crystal; symmetry; system; theory; remark; result
4H-SiC; -; Cd_Si, on the hexagonal site of Si, net spin 2 μB at charge 0 and 1 μB at charge -1; r2SCAN meta-GGA; such barriers missed their lab check, and real ones can be far lower; non-radiative hole-capture barrier by Marcus theory, starting from charge state -1 0.20 eV
gas-phase release of a singly charged bromine cation from AlBrI⁺ to form AlI; -; -; ωB97M-V//ωB97X-D3(BJ); not checked against measurements; reaction energy for dissociation at 0 K 6.61 eV
amorphous InGaZnO4 with 6.9 OH per nm²; -; "MoO2Cl2 adsorbed on a full inhibitor layer of (dimethylamino)trimethylsilane (bound by SiMe3(NMe2) + H* → SiC3H9* + C2H7N; 3.4 per nm²), 1.16 nm² cell"; r2SCAN+rVV10; "one patch of a glass that a learned potential made; the slab has a lower form"; "nearest-neighbour distance from the molecule's O to inhibitor H 2.50 Å; vertical distance of the precursor's Mo above the undisturbed layer's highest heavy atom 2.5 Å; sum of the Bader net atomic charges over the adsorbed molecule -0.02 e"
wurtzite GaN; P63mc; P on N's site next to interstitial N, charge +1; r2SCAN meta-GGA; such values missed their lab check; "initial-state N 1s core-level binding energy shift relative to the pristine crystal for an atom 2.1 Å from the defect center 0.79 eV; initial-state N 1s core-level binding-energy shift relative to the perfect crystal (single atom 2.2 Å from the defect center, lower value of the 2 inequivalent sites at that distance) -0.12 eV; initial-state chemical shift of the nitrogen 1s binding energy, referenced to the perfect lattice, for the atom with the higher value of 2 distinct kinds lying 2.2 Å from the centre of the defect 1.05 eV; initial-state N 1s core-level binding energy shift relative to the pristine crystal for an atom 2.4 Å from the defect center 0.31 eV; initial-state N 1s core-level binding energy shift relative to the pristine crystal for an atom 2.9 Å from the defect center 1.07 eV; initial-state N 1s core-level binding energy shift relative to the pristine crystal for an atom 3.9 Å from the defect center 0.33 eV"